Computed values

[DFT (LDA)] Co3CuInBi [No. 156] (remark: doubtful: the smearing may have much effect on the result): net magnetic moment μ = 0.03 μB per atom
[PBE+U] Eu3Cu3Sb4 [I-43d]: net magnetic moment μ = 0.00 μB per atom
[DFT (LDA)] VPtS4 [No. 8], spins parallel: net magnetic moment μ = 0.14 μB per atom
[DFT (LDA)] CrPt7 [No. 225]: net magnetic moment μ = 0.42 μB per atom
[HISS] FeCo3Ni [No. 25] (remark: not the ground state; doubtful: the cells may be in different spin or electronic states, so their differences needn't come from the stated change): net magnetic moment μ = 0.64 μB per atom
[DFT-HSE06] Ba2ScFeO6 [No. 225]: net magnetic moment μ = 0.30 μB per atom
[DFT-HSE06] Rb2MgMnF6 [No. 123], +1% biaxial strain in the (001) plane (remark: not the ground state): net magnetic moment μ = 0.50 μB per atom
[HSE06+D3(BJ)] TiVPtS6 [No. 8], -3% biaxial strain in the (010) plane, other dimensions held: net magnetic moment μ = 0.11 μB per atom